Computed values

Compound; Case; Method; Remark; Result
bare TiN(100); "reaction [C8H17S]* + Mo(CO)6 → [C8H17S]Mo(CO)5* + CO at a full inhibitor layer of 1-octanethiol (bound by OctSH → C8H17S* + ½ H2; 5.6 per nm²), 1.78 nm² cell, gas at 10 Pa"; transition-state theory on r²SCAN+rVV10; "not checked against measurements; from a constrained structure, not a true saddle; the final products' energy is unknown; with estimated vibrations"; "log10 of the net rate per site in s⁻¹, ignoring competing reactions (150 °C) -111.9; log10 of the net rate per site in s⁻¹, ignoring competing reactions (250 °C) -90.9; log10 of the net rate per site in s⁻¹, ignoring competing reactions (350 °C) -76.6"
a-HfO2 (6.7 OH/nm²); "trimethylindium adsorbed on a full inhibitor layer of aniline (bound by aniline + OH* → C6H6N* + H2O; 4.2 per nm²), less one molecule per cell,, lateral cell area: 1.19 nm²"; transition-state theory on ωB97M-V//r²SCAN+rVV10; "not checked against measurements; one patch of a glass that a learned potential made; with estimated vibrations"; "Arrhenius activation energy of molecular desorption (250 °C) 0.76 eV; log10 of the rate constant of molecular desorption in s⁻¹ (150 °C) 7.2; log10 of the rate constant of molecular desorption in s⁻¹ (250 °C) 9.0; log10 of the rate constant of molecular desorption in s⁻¹ (350 °C) 10.1"
a-SiO2 (4.1 OH/nm²); "HfCl4 adsorbed on a full inhibitor layer of (dimethylamino)dimethyl(3,3,3-trifluoropropyl)silane (bound by SiMe2(C2H4CF3)(NMe2) + H* → SiC5H10F3* + C2H7N; 2.1 per nm²), lateral cell area: 1.45 nm²"; transition-state theory on ωB97M-V//r²SCAN+rVV10; "not checked against measurements; one patch of a glass that a learned potential made; the slab has a lower form; with estimated vibrations"; "Arrhenius activation energy of molecular desorption (250 °C) 0.81 eV; log10 of the rate constant of molecular desorption in s⁻¹ (150 °C) 7.6; log10 of the rate constant of molecular desorption in s⁻¹ (250 °C) 9.5; log10 of the rate constant of molecular desorption in s⁻¹ (350 °C) 10.7"